| Crystal | System | Theory | Remark | Transition level above valence band of amorphous InGaZnO4 (0/-1) [eV] |
|---|---|---|---|---|
| missing O atom with N added, near the boundary of amorphous Al2O3 on amorphous InGaZnO4 | within non-crystalline Al2O3, 5.1 Å from interface no. 2 | DFT-HSE06 | one site in one model; this method missed its lab check | 2.60 |